Simulation summary

| formula | symmetry | theory | electric field gradient Vzz at N [×10²¹ V/m²] | quadrupole asymmetry parameter for nitrogen | absolute value of eQV_zz/h at the nitrogen nucleus [MHz] | highest nuclear quadrupole resonance frequency of nitrogen [MHz] | electric field gradient Vzz at S [×10²¹ V/m²] | quadrupole asymmetry parameter for sulfur |
|---|---|---|---|---|---|---|---|---|
| C16H12ClNO2S | Cc | r2SCAN+rVV10 | -5.94 | 0.64 | 2.94 | 2.68 | 15.7 | 0.53 |